Calculated properties

transition-state theory with Eckart tunneling on ωB97M-V//ωB97X-D3(BJ) run on the gas-phase protolysis NbH2Cl3 + H2 → NbH3Cl2 + HCl (remark: this method missed its lab check on rates) finished: log10 of the reaction efficiency k/k_coll at 100 °C in the high-pressure limit = -20.3, log10 of the reaction efficiency k/k_coll at 200 °C in the high-pressure limit = -16.8, log10 of the reaction efficiency k/k_coll at 300 °C in the high-pressure limit = -14.5, log10 of the reaction efficiency k/k_coll at 400 °C in the high-pressure limit = -12.9
transition-state theory with Eckart tunneling on ωB97M-V//ωB97X-D3(BJ) run on gas-phase protolysis SiH(N(CH3)2)3 + N2H4 → SiH(N(CH3)2)2(NHNH2) + HN(CH3)2 (remark: this method missed its lab check on rates) finished: log10 of the reaction efficiency k/k_coll at 100 °C in the high-pressure limit = -20.9, log10 of the reaction efficiency k/k_coll at 200 °C in the high-pressure limit = -17.9, log10 of the reaction efficiency k/k_coll at 300 °C in the high-pressure limit = -15.8, log10 of the reaction efficiency k/k_coll at 400 °C in the high-pressure limit = -14.3
transition-state theory with Eckart tunneling on ωB97M-V//ωB97X-D3(BJ) run on exchange reaction Ta(CH3O)5(g) + Si2H6(g) → TaH(CH3O)4(g) + CH3OSiH2SiH3(g) (remark: not checked against measurements) finished: log10 of the reaction efficiency k/k_coll at 100 °C in the high-pressure limit = -10.3, log10 of the reaction efficiency k/k_coll at 200 °C in the high-pressure limit = -9.5, log10 of the reaction efficiency k/k_coll at 300 °C in the high-pressure limit = -8.9, log10 of the reaction efficiency k/k_coll at 400 °C in the high-pressure limit = -8.5
transition-state theory with Eckart tunneling on ωB97M-V//ωB97X-D3(BJ) run on gas-phase abstraction from Pt(CH3)2(CO)2 by NH2 to form Pt(CH2)(CH3)(CO)2 and NH3 (remark: not checked against measurements) finished: log10 of the reaction efficiency k/k_coll at 100 °C in the high-pressure limit = -7.3, log10 of the reaction efficiency k/k_coll at 200 °C in the high-pressure limit = -6.8, log10 of the reaction efficiency k/k_coll at 300 °C in the high-pressure limit = -6.4, log10 of the reaction efficiency k/k_coll at 400 °C in the high-pressure limit = -6.0
transition-state theory with Eckart tunneling on ωB97M-V//ωB97X-D3(BJ) run on gas-phase proton-transfer reaction WBr3I2 + HI → WBr2I3 + HBr (remark: this method missed its lab check on rates; strong spin-orbit coupling is left out) finished: log10 of the reaction efficiency k/k_coll at 100 °C in the high-pressure limit = -8.4, log10 of the reaction efficiency k/k_coll at 200 °C in the high-pressure limit = -7.6, log10 of the reaction efficiency k/k_coll at 300 °C in the high-pressure limit = -7.0, log10 of the reaction efficiency k/k_coll at 400 °C in the high-pressure limit = -6.6
transition-state theory with Eckart tunneling on ωB97M-V//ωB97X-D3(BJ) run on oxidative addition reaction [Cu(acac)] + SiH2Cl2 → [CuH(SiHCl2)(acac)] in the gas phase, acac: acetylacetonate (remark: this method missed its lab check on rates; a lower saddle may exist; needs a change of spin, so may be far slower; may be far slower at low pressure; a path in another spin may be far faster) finished: log_10 P_rxn per collision (triplet PES, T = 100 °C, high-pressure limit) = -36.9, log_10 P_rxn per collision (triplet PES, T = 200 °C, high-pressure limit) = -30.3, log_10 P_rxn per collision (triplet PES, T = 300 °C, high-pressure limit) = -25.9, log_10 P_rxn per collision (triplet PES, T = 400 °C, high-pressure limit) = -22.9
transition-state theory with Eckart tunneling on ωB97M-V//ωB97X-D3(BJ) run on exchange reaction WO(C2H5)F3(g) + Zn(C2H5)2(g) → WO(C2H5)2F2(g) + Zn(C2H5)F(g) (remark: not checked against measurements; overstated, as the saddle lies below the reactants) finished: log10 of the reaction efficiency k/k_coll at 100 °C in the high-pressure limit = -6.5, log10 of the reaction efficiency k/k_coll at 200 °C in the high-pressure limit = -6.6, log10 of the reaction efficiency k/k_coll at 300 °C in the high-pressure limit = -6.6, log10 of the reaction efficiency k/k_coll at 400 °C in the high-pressure limit = -6.7